## monoclinic CsTlPbS<sub>2</sub> (space group C2/m)
r²SCAN+rVV10 results
mean electron effective mass: 0.48 m_e